DFT results

- gas-phase reaction [B(vinyl)3]2 → 2 B(vinyl)3: CCSD(T)//PBE0-D3(BJ) (remark: not checked against measurements; the dimer is a loose pair) reaction enthalpy for dissociation at 298 K 16.0 kJ mol⁻¹
- the gas-phase reaction [Hf(vinyl)4]2 → 2 Hf(vinyl)4: ωB97M(2)//PBE0-D3(BJ) (remark: not checked against measurements) reaction enthalpy for dissociation at 298 K 74.3 kJ mol⁻¹
- gas-phase reaction [La(NEtMe)3]2 → 2 La(NEtMe)3: ωB97M-V//PBE0-D3(BJ) (remark: not checked against measurements) reaction enthalpy for dissociation at 298 K 211.9 kJ mol⁻¹, reaction Gibbs energy, Δ_rG, at T = 298 K and p = 1 bar 151 kJ mol⁻¹, reaction Gibbs energy, Δ_rG, at T = 500 K and p = 1 bar 106 kJ mol⁻¹, reaction Gibbs energy, Δ_rG, at T = 700 K and p = 1 bar 61 kJ mol⁻¹
- gas-phase reaction [Ga(OMe)]2 → 2 Ga(OMe): PBE0-D3(BJ) (remark: not checked against measurements) reaction enthalpy for dissociation at 298 K 119.9 kJ mol⁻¹, ΔrS(298 K, 1 bar) 174 J/(mol K)
- gas-phase reaction [Sc(iBu)3]2 → 2 Sc(iBu)3: PBE0-D3(BJ) (remark: not checked against measurements) reaction enthalpy for dissociation at 298 K 190.2 kJ mol⁻¹, ΔrS(298 K, 1 bar) 220 J/(mol K)
- the gas-phase reaction [Ga(OEt)]2 → 2 Ga(OEt): PBE0-D3(BJ) (remark: not checked against measurements) reaction enthalpy for dissociation at 298 K 121.3 kJ mol⁻¹, ΔrS(298 K, 1 bar) 186 J/(mol K)
- gas-phase reaction [LaF3]2 → 2 LaF3: PBE0-D3(BJ) (remark: not checked against measurements) reaction enthalpy for dissociation at 298 K 203.6 kJ mol⁻¹, ΔrS(298 K, 1 bar) 173 J/(mol K)
- the gas-phase reaction [Ti(CF3)4]2 → 2 Ti(CF3)4: PBE0-D3(BJ) (remark: not checked against measurements; the functionals disagree widely; a species has a lower, rearranged form) reaction enthalpy for dissociation at 298 K 132.5 kJ mol⁻¹, ΔrS(298 K, 1 bar) 349 J/(mol K)